Computed values

1. ZrTa3Ir4Si4 in Pm, #6: vdW-DF-cx density of states within about 0.4 eV of the Fermi level 0.415 states/eV per atom
2. YScCu in P4/nmm, #129: PBEsol density of states within about 0.4 eV of the Fermi level 1.130 states/eV per atom
3. BaCu2Al3 in P6/mmm, #191, neutral interstitial Al, 36-atom supercell: r2SCAN+rVV10 (remark: doubtful: a label or description may not fit the structure that was computed) density of states within about 0.4 eV of the Fermi level 0.313 states/eV per atom
4. Sc6CoAg2 in Amm2, #38: HSE06 density of states within about 0.4 eV of the Fermi level 0.968 states/eV per atom
5. Nb5Te4 in I4/m, #87: optB88-vdW density of states within about 0.4 eV of the Fermi level 0.658 states/eV per atom
6. BaRh2Zn2 in I4/mmm, neutral Rh vacancy, 25-atom cell: optPBE-vdW density of states within about 0.4 eV of the Fermi level 0.466 states/eV per atom
7. ScHfIrCo in F-43m, #216, neutral Co on the Sc site, 32-atom supercell: PBEsol density of states within about 0.4 eV of the Fermi level 0.661 states/eV per atom, spin polarisation near the Fermi level -8.91 %, net spin moment of the cell 8.661 μB, largest spin moment on one atom 1.728 μB
8. D022 VPt3, substitutional Ir on the vanadium site, with 20% iridium: r2SCAN density of states within about 0.4 eV of the Fermi level 0.827 states/eV per atom, spin polarisation near the Fermi level 29.77 %, net spin moment of the cell 3.519 μB, largest spin moment on one atom 1.321 μB